Pt$_2$Pb$_3$Se$_3$Te$_2$ (space group R$\bar{3}$m) was studied in PET-OMat-S (machine-learned potential) (remark: without LO-TO splitting), where its highest zone-center phonon frequency equals 161 cm-1. CsSe$_3$Cl (space group R3m) was studied in MACE-MPA-0 (machine-learned potential) (remark: doubtful: it relaxed to a cell whose proportions differ from the given one's by over 8%; without LO-TO splitting), where its highest zone-center phonon frequency equals 286 cm-1. Pb$_3$Si$_4$C$_3$ (space group R3m) was studied in PET-OMat-S (machine-learned potential) (remark: without LO-TO splitting), where its highest zone-center phonon frequency equals 1114 cm-1. MgAuF5 (space group P-1) was studied in r2SCAN (remark: without LO-TO splitting), where its highest zone-center phonon frequency equals 629 cm-1.